{"compound": "C12H12N2O3S", "space_group": "P-1", "method": "r2SCAN+rVV10", "V_zz(S) [×10²¹ V/m²]": -26.7, "asymmetry parameter η of the S EFG tensor": 0.64, "magnitude of the S quadrupole coupling constant [MHz]": 44.8, "highest ν_NQR(S) [MHz]": 23.9}